Simulation summary

Compound  Space group  Case  Method  Result
HKO$_{2}$Se  #11  in the KSeO$_{2}$F lattice  HSE06  computed band gap 4.10 eV
AgCuIr$_{2}$  #123  -  LDA  ΔH$_{f}$ 0.44 eV per atom